Computed values

Formula; Symmetry; Case; Theory; Remark; Conduction-band effective mass [m0]; observed
HgZnS2; P63mc; +4.5% shear strain between [1-100] and [0001]; PBEsol; -; 0.06; -
Al3P2As; Imm2; -; revPBE; doubtful; 0.33; -
PbHfSrBaO6; Pmm2; on the lattice of BaSrHfTiO6; vdW-DF2; -; 0.32; -
Zn2STe; P-4m2; -0.75% biaxial strain in the (110) plane; rev-vdW-DF2; -; 0.10; -
AgSbCl4; C2/m; +3% biaxial strain in the (100) plane, other dimensions held; PBE+D3(BJ); -; 0.81; -
chalcopyrite MgSiP2; I-42d; +1.5% biaxial strain in the (001) plane; PBE+D3; -; 0.36; -
TiLa2CaO6; P21/c; -; LDA; -; 1.50; -
Bi2Sb2Se3STe2; R3m; -; r2SCAN+rVV10; -; 0.15; -
HfTiO4; Pc; -; PBEsol; doubtful; 2.87; -
2H-ScCuO2; P63/mmc; at 3 GPa; LDA (VWN); -; 1.08; -
ZnSrF4; Cmc21; -; PBEsol; -; 0.53; -
Cu2ClBr; P3m1; -0.8% biaxial strain in the (0001) plane; PBE; -; 0.18; -
Cd3Cu2P10; R3m; +0.5% uniaxial strain along [1-100]; PBEsol; doubtful; 0.22; -
WTiLi2O6; R3; -; mBJ; doubtful; 1.81; -
GaInSc2S6; Cm; +2% biaxial strain in the (001) plane; r2SCAN+rVV10; -; 0.82; -
theta-Al2O3; -; -2% uniaxial strain along [001]; mBJ; -; 0.43; -
TaNbO5; Pmm2; -2% uniaxial strain along [001]; PBE; -; 0.58; -
CdBaF4; R-3m; -; PBEsol; -; 0.52; -
LiNaBr2; P4/mmm; -; PBEsol; -; 0.32; -
diamond (C); -; -; LDA (VWN); doubtful: the result may have an error that comes from the set-up or the analysis; 0.40; electron mass 0.386 m_e (diamond, single crystal, conductivity, time-resolved cyclotron resonance)
La2LuAlO6; C2/m; -3.6% uniaxial strain along [010], other dimensions held; optB88-vdW; -; 0.88; -
Ti3SiO8; C2/m; -; PBE; doubtful; 0.93; -
wurtzite BP; -; -1% biaxial strain in the (0001) plane; r2SCAN; -; 0.34; unstrained BP (zincblende, F-43m): electron mass 0.67 m_e (300 K)
ZnCd2MgTe4; Cm; -; LDA; -; 0.08; -
alpha-NaH2N; Fddd; +4.5% uniaxial strain along [001], other dimensions held; PBEsol+D3(BJ); -; 0.40; -
GaAlN2; P3m1; -; rev-vdW-DF2; -; 0.21; -
LuYMg8Rb2Sb8; C2/m; -; PBEsol; doubtful: the gap is so narrow that the bands may be inverted; 0.27; -
MoWS4; R3m; -; GFN1-xTB (tight binding); doubtful: it relaxed to a cell whose proportions differ from the given one's by over 8%; 0.86; -
SnPtS2Se2; C2/m; -; r2SCAN+rVV10; doubtful; 0.44; -
SnSiO4; F-43m; -; PBEsol+U; -; 0.49; -
YSiGeNbO8; I-4m2; -; PBE; -; 2.34; -
WMoTe4; Pmmn; +1.5% uniaxial strain along [001], other dimensions held; PBE; doubtful; 0.62; -